Calculated properties

crystal	system	functional	remark	result
reaction in water with reactants H3PO4 and InCl2(SbH2)(H2O) and products P(O)(OH)2(OInCl2(H2O)) and SbH3	1 M undissociated species in pure water, implicit solvent only	ωB97M-V/C-PCM//B3LYP-D4	checked against only a few measurements	reaction free energy at 25 °C 25.0 kJ mol⁻¹
hydroxylated m-HfO2(-111) with terminal and bridging OH coverages of 2.3 and 2.3 nm⁻²	surface O atom (bonded to 3 Hf, and to Ru of the adsorbate; 1.6 Å below the adsorbate-free surface's top heavy atom) beside the adsorbed product of the step O-H* + Ru(EtCp)(dmpd) → O-Ru(EtCp)* + Hdmpd (dmpd = 2,4-dimethylpentadienyl), at a coverage of 0.76/nm²	PBEsol ΔSCF on r²SCAN+rVV10 geometries	its lab check passed, but had no case like this; the product may have lower forms	O 1s XPS peak position on a binding-energy scale zeroed at the adsorbate-free surface's vacuum level and calibrated with one measured line 535.19 eV; O 1s binding energy shift relative to the substrate peak -0.15 eV
HfO2 in the polar orthorhombic Pca2_1 structure with Y replacing 6.25% of the cations and O vacancies on 1.56% (compensating) and 3.12% (uncompensated) of the O sites	relaxed lattice parameters and positions (zero stress), one Hf30Y2O61 SQS, no configurational averaging	r²SCAN+rVV10	not checked against measurements; an electronic state is unsure	⟨ε^S⟩, static relative permittivity 21.0; tr(ε_∞)/3 5.07; static dielectric constant along the long a axis at fixed strain 18.9; clamped static relative permittivity along b 22.2; static relative permittivity ε_r along the polar c-axis at constant strain 21.9
AlN in the flat-layer P6_3/mmc-type hexagonal structure (planarity imposed), 16.7% of cation sites occupied by B	Al40B8N48 SQS supercell, one configuration, coherent with wurtzite (0001) at -2% biaxial strain	r²SCAN+rVV10	not checked against measurements	ΔE relative to the wurtzite film 440.0 meV per formula unit